Simulation summary

According to r²SCAN, rhombohedral Be7O6S in R3 has a bulk modulus of 192 GPa.
According to r²SCAN, BaWO3F2 in P21 has a bulk modulus of 47 GPa.
According to GGA-PBEsol, Tm2Au2In in P42/mnm has a bulk modulus of 95 GPa.
At the r²SCAN level, rhombohedral Cr2Rh4Ga7 in R-3m shows a bulk modulus of 156 GPa.